First-principles data

RuSi (ruthenium monosilicide) (space group F-43m) / rSCAN (remark: doubtful: it includes the strain energy of another functional's geometry) / energy relative to the P213 structure 918.9 meV/atom